DFT results

Task: estimate the r2SCAN+rVV10 result for CaLa4P5 in #71.
Answer: reflectivity (450 nm) 26 %, reflectivity (550 nm) 27 %, reflectivity (633 nm) 26 % and reflectivity (650 nm) 27 %